1. Mn₄GeS₈ in R3̄m: r²SCAN orbital-resolved DOS at EF for Mn 3d (eV⁻¹ per Mn atom) 0.41, orbital-resolved DOS at EF for Ge 4s (eV⁻¹ per Ge atom) 0.17, orbital-resolved DOS at EF for Ge 4p (eV⁻¹ per Ge atom) 0.089, orbital-resolved DOS at EF for S 3p (eV⁻¹ per S atom) 0.36
2. Ti₄MnPd₁₅ in P4/mmm: r²SCAN orbital-resolved DOS at EF for Ti 3d (eV⁻¹ per Ti atom) 0.32, orbital-resolved DOS at EF for Mn 3d (eV⁻¹ per Mn atom) 0.14, orbital-resolved DOS at EF for Pd 4d (eV⁻¹ per Pd atom) 0.12